Computed values

Calculations on cubic FeMn6Pd (Pm-3, #200) with PET-OMat-S (machine-learned potential) (remark: not the ground state) yield a shear modulus (Hill average) of 62.15 GPa, a Young's modulus (Hill average) of 162.3 GPa, an elastic constant C11 of 285.1 GPa, an elastic constant C12 of 66.63 GPa, an elastic constant C44 of 41.81 GPa and a Poisson's ratio (Hill average) of 0.306. Calculations on orthorhombic AlCuMo3Nb3 (Pmm2, #25) with PET-OMat-S (machine-learned potential) yield a formation energy of -0.02 eV/atom.